First-principles data

Q: What does LAK on r²SCAN geometries give for a Zn atom (bonded to 4 O; 2.49 Å from the defect) at interstitial H (charge +1; as a hydroxyl; nearest metals Zn at 2.5 Å, Zn at 2.5 Å, Zn at 2.5 Å, In at 2.6 Å and In at 2.7 Å) in amorphous In-Ga-Zn-O (In:Ga:Zn = 2:1:2) (remark: such values missed their lab check; a learned potential made the glass; the structure isn't a minimum in HSE06)?
A: The ⁶⁷Zn quadrupolar coupling constant C_Q is -11.1 MHz.

Q: What does r²SCAN on r²SCAN+rVV10 geometries give for the reaction Si-O + NH3 → Si-NH2 + H-O of one molecule with one Si-O bond in organosilicate glass (SiCOH) with CH3/Si = 1 (Si22C22O33H66 model) (one bond chosen as representative, 1.63 Å long, coordination 3 O + 1 C at the attacked Si and 2 Si at the leaving O, angle at that O 148°) (remark: barely checked against measurements; the glass is a bond-switching model; probably about 0.2 eV too low, to judge by coupled cluster on molecules)?
A: The energy of the transition state with respect to the separated reactants (free molecule and glass) is 1.79 eV and the E_a (from the molecule's lowest state next to the bond) is 1.64 eV.

Task: estimate the transition-state theory on ωB97M-V//r²SCAN+rVV10 result for the reaction O-[C3H9Si]* + Mo(MeCp)(CO)2(NO) → O-Mo(CO)2(NO)* + [C3H9Si]MeCp (Mo(MeCp)(CO)2(NO) = dicarbonyl(methylcyclopentadienyl)(nitrosyl)molybdenum) at a full inhibitor layer of (dimethylamino)trimethylsilane (bound by SiMe3(NMe2) + H* → SiC3H9* + C2H7N; 2.7 per nm²) on amorphous Al2O3 film surface with an areal OH density of 7.2/nm² (A = 1.11 nm², P = 10 Pa) (remark: not checked against measurements; one patch of a glass that a learned potential made; the slab has a lower form; with estimated vibrations).
Answer: log10 k_fwd (k_fwd in s⁻¹, adsorbed reactant) at 250 °C -20.6

Task: estimate the HSE06 ΔSCF on r²SCAN geometries result for the O vacancy in cubic Sc2O3 (charge +2, atom: Sc with 5 O at 1.96 to 2.09 Å, 2.3 Å from the defect) (remark: such values missed their lab check, which had only other elements).
Answer: scandium 2p core-electron binding energy minus its value at the same site in the defect-free lattice 0.45 eV and Sc 2p BE shift referenced to the mean over Sc sites in the pristine host 0.54 eV

Q: What does B2GP-PLYP-D3(BJ)//ωB97X-D3(BJ) give for the gas-phase dissociative electron attachment e⁻ + GeCl2(OMe2) → GeCl(OMe2) + Cl⁻ (remark: not checked against measurements)?
A: The thermochemical threshold at 0 K is 0.60 eV.

Task: estimate the DD-PBE0 result for interstitial O in amorphous In-Ga-Zn oxide (In:Ga:Zn = 2:1:3) (at a site where it rests at charge 0 as a peroxide ion, with O bonded to Zn at 1.99 Å, Zn at 2.01 Å, Zn at 2.41 Å, and O bonded to Zn at 2.05 Å, Zn at 2.18 Å, In at 2.27 Å) (remark: a learned potential made the glass; not checked against measurements, and a related check on crystals missed; a single hole may be bound too weakly; one site in one model; includes a lasting rearrangement of the glass).
Answer: acceptor level (-/0) below E_c 0.59 eV, double acceptor level (2-/-) below E_c 1.15 eV, acceptor level (-/0) above E_v 2.30 eV and double acceptor level (2-/-) above E_v 1.74 eV

Q: What does r²SCAN give for the O-site F dopant in low-density a-InGaZnO4 (4.75 g/cc) (O site, d(O–Zn) = 1.95, 2.00, 2.05 Å and d(O–In) = 2.06 Å in the defect-free cell) (remark: a learned potential made the glass; not checked against measurements; one site in one model; in a larger cell the conduction band may take its electrons)?
A: The transition level (-/+) below E_c is -1.13 eV.

Task: estimate the a mean-field microkinetic model on r²SCAN+rVV10//rev-vdW-DF2 (worse than guessing on published processes) result for three-step thermal ALD of Mo on the Mo(110) surface with sequential Mo(CO)6, O2 and NH3 exposures (doses: 10 Pa for 2 s then 100 Pa for 10 s then 100 Pa for 10 s, with 5 s purges) (remark: this model missed its lab check; the model has no sink for the precursor's carbon, so any that stays limits growth; saturation is unsure, as dense layers rebuild the surface; self-limited growth, with solid MoO2 favoured).
Answer: net Mo deposition per ALD cycle at 100 °C 2.6 atoms/nm²